First-principles data

At the r²SCAN+rVV10 level, V3NiO8 (#8) shows an electronic DOS in a window of about ±0.4 eV centered on the Fermi energy of 0.192 states/eV per atom, a near-EF spin polarization of 97.68 % and a maximum site-projected spin moment of 1.449 μ_B.

According to PBEsol, AgAu4PdSn2 (#6) has an electronic DOS in a window of about ±0.4 eV centered on the Fermi energy of 0.353 states/eV per atom.